First-principles data

Compound, Case, Method, Remark, Result
gas-phase ligand-exchange reaction Si(CH2CH3)3(CH3) + Zn(C2H5)2 → Si(CH2CH3)4 + Zn(C2H5)(CH3), -, transition-state theory with Eckart tunneling on ωB97M-V//ωB97X-D3(BJ), not checked against measurements, "log10 k at 100 °C (high-pressure limit, k in cm³ molecule⁻¹ s⁻¹) -46.3; log10 k at 200 °C (high-pressure limit, k in cm³ molecule⁻¹ s⁻¹) -40.1; log10 k at 300 °C (high-pressure limit, k in cm³ molecule⁻¹ s⁻¹) -36.1; log10 k at 400 °C (high-pressure limit, k in cm³ molecule⁻¹ s⁻¹) -33.2"
gas-phase ligand-exchange reaction SnH2Cl2 + BH3 → SnH3Cl + BH2Cl, -, transition-state theory with Eckart tunneling on ωB97M-V//ωB97X-D3(BJ), "not checked against measurements; overstated, as the saddle lies below the reactants", "log10 k at 100 °C (high-pressure limit, k in cm³ molecule⁻¹ s⁻¹) -14.1; log10 k at 200 °C (high-pressure limit, k in cm³ molecule⁻¹ s⁻¹) -13.9; log10 k at 300 °C (high-pressure limit, k in cm³ molecule⁻¹ s⁻¹) -13.7; log10 k at 400 °C (high-pressure limit, k in cm³ molecule⁻¹ s⁻¹) -13.6"
hydroxylated alpha-phase Al2O3 (0001) with 15.3 × 10¹⁴ bridging OH groups per cm², "Al atom (in C2H5Al; bonded to 2 C, and to 2 O of the surface) of the adsorbed product of the step O-AlMe2* + O → O-AlMe(CH2)* + OH (earlier: AlMe3 monomer binds at O-H and loses Me as CH4), θ = 0.73 nm⁻²", PBEsol ΔSCF on r2SCAN+rVV10 geometries, "its lab check passed, but had no case like this; the product may have lower forms", Al 2p3/2 binding energy shift relative to the substrate peak -0.13 eV
an O vacancy with added N near the interface of amorphous HfO2 on amorphous InGaZn4O7, 1.0 Å into the amorphous HfO2 from interface 1, HISS, one site in one model; the defect moves or rebonds away from this site; a lower structure may be missing; includes a wider rearrangement of the stack; not checked against measurements, "passivation reaction energy at the midgap Fermi level of amorphous InGaZn4O7, chemical potential set by N2 molecules (negative if exothermic) 1.89 eV; E_reaction (passivation by NH3, −3/2 H2) at EF = E_midgap of a-InGaZn4O7, negative for exothermic 3.12 eV"
H2O2* → 2 OH* on Cl-precovered Mo(110) (8.9 Cl/nm²), supercell area of 1.12 nm², harmonic transition-state theory on rev-vdW-DF2, "this method missed its lab check on clean surfaces' barriers; the layer rearranges into a higher form than its reference, and a lower one may exist; the barrier may be too high, as the path starts above the reactants' lowest state; the saddle is mainly another motion than the bond's breaking", "common logarithm of the rate constant of the back reaction in s⁻¹ per site, at 300 °C and unit coverages -33.4"
"the aqueous cleavage of the Si-C bond of SiF3-C2H5 (a cluster model of a low-k film, as made or after a plasma) by HF2⁻", "3 further explicit waters, etchant at 1 mol/L, associative path", PBE0-D3(BJ)/SMD//B3LYP-D4, this method missed its lab check, "G_rel of the product complex (25 °C, reference: infinitely separated reactants) -86.8 kJ/mol"
bare Cu(111), "C atom (bonded to 2 C, and to 3 Cu of the surface; one of 2 alike) of intact adsorbed 3-hexyne, coverage 0.67 per nm²", r2SCAN+rVV10, -, C-C bond length (min) 1.37 Å; C-C bond length (max) 1.52 Å; minimum C–Cu bond distance to the substrate 2.06 Å; longest C–Cu bond length to the surface 2.12 Å; vertical distance above the highest heavy atom of the adsorbate-free surface 1.5 Å
the gas-phase protolysis TaBr4I + HI → TaBr3I2 + HBr, -, transition-state theory with Eckart tunneling on PBE0-D3(BJ)//ωB97X-D3(BJ), the same calculation in ωB97M-V missed its lab check on rates, "log10 k at 100 °C (high-pressure limit, k in cm³ molecule⁻¹ s⁻¹) -15.6; log10 k at 200 °C (high-pressure limit, k in cm³ molecule⁻¹ s⁻¹) -15.2; log10 k at 300 °C (high-pressure limit, k in cm³ molecule⁻¹ s⁻¹) -15.0; log10 k at 400 °C (high-pressure limit, k in cm³ molecule⁻¹ s⁻¹) -14.8"
germanium vacancy (V_Ge) near the interface of SiO2 with (001)-oriented Si0.75Ge0.25 biaxially strained to match silicon, "d_int = 4.7 Å in Si0.75Ge0.25 (interface #2), 1NN shell: 1 Ge, 3 Si", HSE, one site in one model; a nearby site is lower; a lower state of another sort isn't counted; this method missed its lab check, effective correlation energy U_eff at charge state +1 0.33 eV
monoclinic Ga2O3, "S on the O site (SO), charge +3, spin 1/2, on the O site with 3 Ga at a mean 1.91 Å, about C1 symmetry, nucleus: O with 3 Ga at 1.80 to 1.95 Å, 2.96 Å from the atom with the most spin", HSE, this charge is never the stable one, net p-electron spin within the atom's projector augmented-wave sphere 0.029 electrons
amorphous In-Zn mixed oxide with a molar In-to-Zn ratio of 5:1, "In atom (with a share of the trapped electrons; neighbours O at 2.14, 2.22, 2.27, 2.30 and 2.43 Å; nearest metal Zn at 2.68 Å; 1.85 Å from the defect) at an O vacancy (charge 0; the missing O was bonded to 1 In and 2 Zn; nearest metals Zn at 1.6 Å, Zn at 1.6 Å, In at 1.8 Å, In at 3.1 Å and In at 3.6 Å)", r²SCAN, a learned potential made the glass, Δns in the atomic sphere relative to the same atom without the defect 0.09
"As DB (neighbors: 2 Ga, 1 Al) near the Al2O3/GaAs(001) interface (As-terminated GaAs)", "1.0 Å into the GaAs from interface 2, the lower As-terminated (001) face of GaAs against Al2O3, total charge -1, reaction: As-H + H in a bond of the channel → bare As + H2", HISS, one path at one site in one model; the bonds that change differ from those named; not checked against measurements, reaction energy 0.00 eV
amorphous In-Zn mixed oxide with a molar In-to-Zn ratio of 2:1, "Zn atom (bonded to 4 O; 2.95 Å from the defect) at interstitial H (charge +1; as a hydroxyl; nearest metals Zn at 2.4 Å, Zn at 2.5 Å, Zn at 2.5 Å, In at 2.8 Å and Zn at 2.9 Å)", LAK on r2SCAN geometries, such values missed their lab check; a learned potential made the glass, ⁶⁷Zn quadrupolar coupling constant C_Q 26.5 MHz
gas-phase ligand-exchange reaction RhF6 + SiH2I2 → RhF5I + SiH2FI, -, ωB97M-V//ωB97X-D3(BJ), not checked against measurements; spin-contaminated; a ground state's spin is unsure, molar reaction enthalpy ΔrH at T = 298 K -250.2 kJ/mol; ΔG of reaction at 100 °C and 1 bar -259.4 kJ/mol; ΔG of reaction at 200 °C and 1 bar -261.5 kJ/mol; ΔG of reaction at 300 °C and 1 bar -263.6 kJ/mol; ΔG of reaction at 400 °C and 1 bar -265.7 kJ/mol
"monolayer SnSiSe2 in the SnS structure, Si and Se on top, Sn and Se at the bottom", energy-minimized from a polar starting model, PBEsol with spin-orbit coupling, not checked against measurements; another form is lower than the polar one, "VBM w.r.t. upper vacuum, at 0.80 ΓX from Γ -4.634 eV; conduction band minimum at 0.85 of the way along Γ–Y relative to the top vacuum level -4.162 eV"
amorphous phase of In-Ga-Zn-O with 10:1:1 cation stoichiometry, "In atom (bonded to 6 O; 2.89 Å from the defect) at interstitial H (charge +1; as a hydroxyl; nearest metals In at 2.8 Å, In at 2.9 Å, In at 2.9 Å, In at 3.0 Å and In at 3.0 Å)", r²SCAN, "such values missed their lab check, which had only other elements; a learned potential made the glass; includes a lasting rearrangement of the glass", indium-115 quadrupolar coupling C_Q 132 MHz; electric-field-gradient (EFG) asymmetry η 0.86